We ran PBE on NiAg3In8 intermetallic (space group C2) (+1% uniaxial strain along [001]) (remark: doubtful) and found that its electronic density of states near the Fermi level (within about 0.4 eV) is 0.379 states/eV per atom.

We ran LAK on hafnium titanium tantalum silicide (HfTiTa2Si8) (space group Pm) (-3.6% biaxial strain in the (001) plane) and found that its electronic density of states near the Fermi level (within about 0.4 eV) is 0.361 states/eV per atom.

As measured, unstrained Pt3Fe (Cu3Au type, Pm-3m) has an ordered moment of 3.3 μB (for Fe, atomically ordered, neutron diffraction). We ran LDA on Pt3Fe intermetallic (space group P4/mmm) (+0.8% uniaxial strain along [100]) and found that its electronic density of states near the Fermi level (within about 0.4 eV) is 1.029 states/eV per atom, its max. atomic spin moment m_s is 3.054 μB, its E_strain is 0.626 meV/atom and its uniaxial stress (tension positive) is 1.908 GPa.

When Co2Si-type Ni2Ge (-2.25% biaxial strain in the (001) plane) is calculated with WC, the electronic density of states near the Fermi level (within about 0.4 eV) is 0.507 states/eV per atom.

We ran optB88-vdW on strontium niobium sulfide (Sr3Nb2S7) (space group C2/m) and found that its electronic density of states near the Fermi level (within about 0.4 eV) is 0.264 states/eV per atom.

When SnSi5C4Ge2 (space group P3m1) is calculated with GFN1-xTB (tight binding), the electronic density of states near the Fermi level (within about 0.4 eV) is 0.105 states/eV per atom.

When Al4TiC4 (space group P-3m1) (on the lattice of Al4ZrC4) is calculated with optB88-vdW, the electronic density of states near the Fermi level (within about 0.4 eV) is 0.153 states/eV per atom.

We ran PBE on Ga4Ta2ScYAs4 (space group C222) (+2% uniaxial strain along [100]) and found that its electronic density of states near the Fermi level (within about 0.4 eV) is 0.435 states/eV per atom.